DFT results

Compound & Space group & Functional & Modulus of elasticity in shear [GPa] & Elastic modulus [GPa] \\
\hline
LuBi2O4Br & P4/mmm & DFT-r2SCAN & 43 & 110 \\
FeSn$_{3}$ & #64 & DFT-r2SCAN & 34 & 86 \\
Ni$_{5}$Cu$_{3}$ & #166 & DFT-r2SCAN & 84 & 220 \\
Ca$_{4}$MnF$_{10}$ & #166 & r2SCAN+U & 42 & 109 \\